First-principles data

According to r2SCAN meta-GGA, a nearest-neighbor Cl(i)–V(Si) pair in silicon (net magnetization 0 μB (q = +1), 1 μB (q = 0)) (remark: may be a broken-symmetry spin state; such values missed their lab check) has a lattice relaxation energy in charge state +1, starting from the relaxed structure of charge state 0 of 0.11 eV, a Huang-Rhys parameter for charge state +1, from the relaxed geometry of charge state 0 of 7.6, an effective harmonic phonon energy of the q = +1 potential energy curve in the +1/0 configuration coordinate diagram of 15 meV, a lattice relaxation energy in charge state 0, starting from the relaxed structure of charge state +1 of 0.09 eV, a Huang-Rhys parameter for charge state 0, from the relaxed geometry of charge state +1 of 4.8 and an effective harmonic phonon energy of the q = 0 potential energy curve in the +1/0 configuration coordinate diagram of 18 meV.
At the r2SCAN meta-GGA level, a vanadium dopant on an In site in cubic indium oxide (at the In site with 6 O neighbors (average distance 2.19 Å), spin moment 0 μB in the +2 charge state and 1 μB in the +1 charge state) (remark: such values missed their lab check) shows a lattice relaxation energy in charge state +2, starting from the relaxed structure of charge state +1 of 0.81 eV, a Huang-Rhys parameter for charge state +2, from the relaxed geometry of charge state +1 of 19, an effective harmonic phonon energy of the q = +2 potential energy curve in the +2/+1 configuration coordinate diagram of 37 meV and an effective harmonic phonon energy of the q = +1 potential energy curve in the +2/+1 configuration coordinate diagram of 36 meV.